Calculated properties

We ran transition-state theory on r²SCAN+rVV10 (no better than guessing on published processes) on the initial uptake of (2,4-dimethylpentadienyl)(ethylcyclopentadienyl)ruthenium after the inhibitor acetic acid (100 Pa; a layer with a one-molecule gap in each cell wherever it stays, which leaves SiOCH with none) on Ru(0001) (bare) versus SiOCH, represented by methylated amorphous SiO2 with 2.8 Si–CH3 and 1.4 OH per nm² (precursor at 10 Pa) (remark: this method missed its lab check on sticking probabilities; first steps on ideal surfaces, not a film's selectivity; one patch of a glass that a learned potential made; the slab may have a lower form; this approach missed its lab check on selectivity; uptake on Ru(0001) is rough; uptake on SiOCH may be too low) and found that its log10 of the Ru(0001)/SiOCH uptake rate ratio at 250 °C is -3.3 and its log10 of the Ru(0001)/SiOCH uptake rate ratio at 350 °C is -3.3.